Calculated properties

cubic AgBr (Fm-3m), on the lattice of AgCl; PET-OMAD-S (machine-learned potential) (remark: without LO-TO splitting); highest Γ-point phonon frequency 133 1/cm [measured: unstrained AgBr (NaCl type, Fm-3m): zone-centre TO phonon 79 cm⁻¹]